{"formula": "CrCoGa2", "sg": "P21/c", "xc": "DFT (r2SCAN)", "magnetic moment [μ_B/atom]": 0.00}
{"formula": "Cu4Ge11Te13", "sg": "Cm", "case": "(001) slab", "xc": "DFT (r2SCAN)", "remark": "may be polar", "surface energy per unit area [J m⁻²]": 0.24}
{"formula": "hexagonal TaSi2", "xc": "fully quasi-harmonic phonons in HSE06 (with r²SCAN's k-mesh correction)", "mean linear thermal expansivity at T = 300 K from fully quasi-harmonic HSE06 phonons [×10⁻⁶ K⁻¹]": 6.9, "experiment": "linear thermal expansion coefficient 8.8 10⁻⁶/K (298 K)"}
{"formula": "HgAlSbTe", "sg": "R3m", "xc": "DFT (r2SCAN)", "magnetic moment [μ_B/atom]": 0.00}